Calculated properties

IrPt7Si8 in Pm, no. 6; LAK (remark: doubtful: it includes the strain energy of another functional's geometry); formation energy -0.6 eV/atom
ReSeTe in Pm, no. 6; PBE+D3(BJ); formation energy -0.1 eV/atom
ordered MgZr0.5Ti0.5O3 in I4/m, no. 87; PBEsol; formation energy -2.8 eV/atom
SnReS3Se in P3m1, no. 156; PBE+D3(BJ); formation energy -0.2 eV/atom
A15 Nb3Si in Pm-3n, no. 223; PET-OMAD-S (machine-learned potential); formation energy -0.4 eV/atom
Sr2TaSnO6 in Fm-3m, no. 225; LDA (remark: doubtful: it includes the strain energy of another functional's geometry); formation energy -2.9 eV/atom
Li2ZrSeO6 in R3, no. 146; LDA (remark: doubtful: it includes the strain energy of another functional's geometry); formation energy -2.2 eV/atom
ordered Sn0.5Ge0.5O2 in Cmmm, no. 65; PBE; formation energy -1.6 eV/atom